DFT results

Crystal, Space group, Case, Method, "Shortest Ir–Se separation, defect charge +2 [Å]", off-centre displacement of the Ir atom at charge +2 [Å], "Shortest Ir–Se separation, defect charge +1 [Å]", off-centre displacement of the Ir atom at charge +1 [Å], "Shortest Ir–Se separation, defect charge 0 [Å]", off-centre displacement of the Ir atom at charge 0 [Å]
MgZnSe2, P-4m2, "Ir on Zn's site, an ordered alloy", HSE06 hybrid DFT, 2.36, 0.13, 2.43, 0.02, 2.48, 0.00